Computed values

When an ultrathin sheet of GaSbTe3 (R3m, no. 160) (1-layer-thick film) is calculated with PBE+D3(BJ) (remark: doubtful), the work function is 4.91 eV.
We ran DFT-PBEsol on a (110)-oriented slab of HfC (~10 Å thick) and found that its work function is 3.60 eV.